DFT results

At the DFT-r2SCAN level, an O atom (bonded to 3 In at 2.02 to 2.13 Å) in amorphous InGaZnO4 of low density (4.75 g/cm³) (defect-free, quenched sample 2) (remark: such values missed their lab check; a learned potential made the glass) shows a ¹⁷O C_Q of 5.96 MHz and a quadrupole asymmetry parameter η of 0.78. At the DFT-r2SCAN level, an O atom (bonded to 2 In and 2 Zn; 2.90 Å from the defect) at an O vacancy (charge +2; the missing O was bonded to 2 In and 2 Zn; nearest metals In at 1.6 Å, Zn at 2.8 Å, In at 2.8 Å, Zn at 3.2 Å and Zn at 3.2 Å) in amorphous In-Zn oxide (In:Zn = 1:3) (remark: such values missed their lab check; a learned potential made the glass; includes a lasting rearrangement of the glass) shows a ¹⁷O C_Q of 3.28 MHz and a quadrupole asymmetry parameter η of 0.09. At the HSE06 on r2SCAN geometries level, an O atom (neighbours Ga at 1.83 Å (which has 4 O), Ga at 1.87 Å (4 O), Zn at 1.97 Å (4 O); 2.55 Å from the defect) at an O vacancy holding one H (charge +1; as H on metal; the missing O was bonded to 3 Ga and 1 Zn; nearest metals Ga at 1.8 Å, Ga at 2.2 Å, Ga at 2.3 Å, Zn at 2.3 Å and Ga at 2.9 Å) in amorphous indium gallium zinc oxide with an atomic ratio of In:Ga:Zn = 1:3:2 (remark: such values missed their lab check; a learned potential made the glass) shows a ¹⁷O C_Q of 5.35 MHz and a quadrupole asymmetry parameter η of 0.28. At the LAK on r2SCAN geometries level, an O atom (bonded to 3 In; 3.73 Å from the defect) at an O vacancy (charge 0; the missing O was bonded to 3 In; nearest metals In at 1.7 Å, In at 2.1 Å, In at 2.3 Å, In at 3.3 Å and In at 4.0 Å) in glassy In₂O₃ (remark: such values missed their lab check; a learned potential made the glass; the structure isn't a minimum in HSE06; it may ionize in a larger cell) shows a ¹⁷O C_Q of 4.18 MHz. According to r2SCAN with semicore states, an O atom (bonded to 2 In and 2 Zn at 1.93 to 2.35 Å) in amorphous indium gallium zinc oxide with an atomic ratio of In:Ga:Zn = 3:1:2 (defect-free, quenched sample 6) (remark: such values missed their lab check; a learned potential made the glass) has a ¹⁷O C_Q of -1.67 MHz. At the LAK on r2SCAN geometries level, an O atom (bonded to 2 In and 1 Zn; 3.56 Å from the defect) at an O vacancy holding two H (charge +2; as one H on metal and a hydroxyl; the missing O was bonded to 2 In and 2 Zn; nearest metals In at 2.2 Å, In at 2.6 Å, Zn at 2.7 Å, Zn at 3.0 Å and In at 3.8 Å) in amorphous indium gallium zinc oxide with an atomic ratio of In:Ga:Zn = 2:1:2 (remark: such values missed their lab check; a learned potential made the glass; the structure isn't a minimum in HSE06) shows a ¹⁷O C_Q of 5.37 MHz. According to HSE06 on r2SCAN geometries, an O atom (bonded to 2 Ga and 1 Zn; 3.69 Å from the defect) at an O vacancy holding two H (charge +2; as one H on metal and a hydroxyl; the missing O was bonded to 4 Zn; nearest metals Zn at 2.1 Å, Zn at 2.2 Å, Zn at 2.3 Å, Zn at 2.8 Å and Zn at 3.7 Å) in amorphous gallium zinc oxide with an atomic Ga:Zn ratio of 1:5 (remark: such values missed their lab check; a learned potential made the glass) has a ¹⁷O C_Q of 5.32 MHz. At the DFT-r2SCAN level, an O atom (bonded to 3 In and 1 Zn; 3.89 Å from the defect) at interstitial H (charge -1; as a hydroxyl; nearest metals In at 2.5 Å, In at 2.6 Å, In at 2.6 Å, In at 2.7 Å and Zn at 3.4 Å) in amorphous indium gallium zinc oxide with an atomic ratio of In:Ga:Zn = 5:1:3 (remark: such values missed their lab check; a learned potential made the glass; it may ionize in a larger cell; metals trap two of the electrons, and in HSE06 such forms are almost never as stable as charge +1; includes a lasting rearrangement of the glass) shows a ¹⁷O C_Q of -2.22 MHz and a quadrupole asymmetry parameter η of 0.06. At the HSE06 on r2SCAN geometries level, an O atom (bonded to 1 In, 1 Ga and 2 Zn; 3.67 Å from the defect) at an O vacancy holding one H (charge -1; as H on metal; the missing O was bonded to 2 In and 2 Zn; nearest metals Ga at 1.6 Å, In at 1.6 Å, Zn at 2.1 Å, Ga at 3.2 Å and Zn at 3.4 Å) in amorphous indium gallium zinc oxide with an atomic ratio of In:Ga:Zn = 3:1:1 (remark: such values missed their lab check; a learned potential made the glass; it may ionize in a larger cell; metals trap two of the electrons, and in HSE06 such forms are almost never as stable as charge +1) shows a ¹⁷O C_Q of -2.65 MHz. According to DFT-r2SCAN, an O atom (bonded to 1 In and 2 Ga at 1.84 to 2.13 Å) in amorphous In-Ga-Zn oxide (In:Ga:Zn = 3:2:1) (defect-free, quenched sample 2) (remark: such values missed their lab check; a learned potential made the glass) has a ¹⁷O C_Q of -4.62 MHz and a quadrupole asymmetry parameter η of 0.85. At the LAK on r2SCAN geometries level, an O atom (bonded to 1 Ga and 3 Zn; 3.85 Å from the defect) at an O vacancy (charge 0; the missing O was bonded to 1 In, 1 Ga and 1 Zn; nearest metals In at 1.9 Å, Zn at 2.0 Å, Ga at 2.0 Å, Zn at 3.2 Å and Zn at 3.3 Å) in amorphous indium gallium zinc oxide with an atomic ratio of In:Ga:Zn = 1:1:4 (remark: such values missed their lab check; a learned potential made the glass; it may ionize in a larger cell) shows a ¹⁷O C_Q of 1.27 MHz.